HSE06 on r2SCAN geometries gives an O atom (bonded to 3 In and 1 Ga; 3.49 Å from the defect) at an O vacancy holding one H (charge -1; as H on metal; the missing O was bonded to 1 In, 1 Ga and 1 Zn; nearest metals Zn at 1.6 Å, In at 2.0 Å, Ga at 2.5 Å, Zn at 3.1 Å and Zn at 3.5 Å) in a-InGaZnO4 (cooling rate 270 K/ps) (remark: such values missed their lab check; a learned potential made the glass; it may ionize in a larger cell; metals trap two of the electrons, and in HSE06 such forms are almost never as stable as charge +1; includes a lasting rearrangement of the glass) a quadrupole coupling C_Q of ¹⁷O of 3.56 MHz.